Calculated properties

TaCo2B2 (C2/m) by r2SCAN meta-GGA → modulus of rigidity 114 GPa, Young's modulus 295 GPa
tetragonal AgAs₂Ga₃Te₂ (P4̄m2) by r2SCAN+rVV10 → modulus of rigidity 26 GPa, Young's modulus 68 GPa
hexagonal Co₃GeNb₂ (P6₃/mmc) by r2SCAN+rVV10 → modulus of rigidity 98 GPa, Young's modulus 253 GPa
orthorhombic InSe₆Y₄ (Cmcm) by r2SCAN+rVV10 → modulus of rigidity 25 GPa, Young's modulus 64 GPa
Cs2Mo4O13 (P-1) by r2SCAN+rVV10 → modulus of rigidity 13 GPa, Young's modulus 35 GPa
Nb2As4O15 (P21) by r2SCAN meta-GGA → modulus of rigidity 25 GPa, Young's modulus 60 GPa
ScNiSn (P-62m) by r2SCAN meta-GGA → modulus of rigidity 64 GPa, Young's modulus 162 GPa
La5GeS4 (I4/m) by r2SCAN+rVV10 → modulus of rigidity 44 GPa, Young's modulus 111 GPa